crystal & system & theory & remark & binding energy of the Ru 3d5/2 photoemission line (zero at the Fermi level, calibrated using one measured line) [eV] & Ru 3d5/2 core-level shift with respect to the substrate line [eV] \\
\hline
bare Ru(0001) slab & surface Ru atom (bonded to H and 9 Ru, and to C of the adsorbate; level with the adsorbate-free surface's top heavy atom; one of 2 alike) beside the adsorbed product of the step ZnEt2 → ZnEt* + Et*, adsorption density 0.99 nm⁻² & PBEsol ΔSCF on r2SCAN+rVV10 geometries & its lab check passed, but had no case like this; the product may have lower forms & 279.81 & -0.18 \\